Computed values

Compound; Space group; Case; Method; Remark; ⁹¹Zr isotropic hyperfine coupling constant [MHz]
monoclinic ZrO2; P2_1/c, #14; N–Ga defect pair (NO–GaZr), charge -1, spin 1/2, on the O site with 3 Zr at a mean 2.09 Å, about C1 symmetry, nucleus: Zr with 6 O at 2.04 to 2.27 Å and 1 N at 2.20 Å, 2.2 Å from the atom with the most spin; PBEsol on HSE06 geometries; "this charge is never the stable one; the isotropic part is numerically unsure by about 3 MHz; the isotropic part lacks core polarization"; 13.3